First-principles data

[PBE+U] tripotassium hexafluorocobaltate (K3CoF6) in Fm-3m, #225: magnetic moment = 0.00 Bohr magnetons per atom
[r2SCAN+rVV10] K2Cd3Te4 in P42/nnm: mean atomic volume = 34.3 Å³/atom
[DFT (r2SCAN)] Ba2Ti2Ta3O9 in P4/mmm, #123: heat of formation = -2.99 eV atom⁻¹
[DFT (r2SCAN)] YCoH3 in Cmcm, #63: density = 5.37 g/cm^3, cohesive energy = 3.72 eV atom⁻¹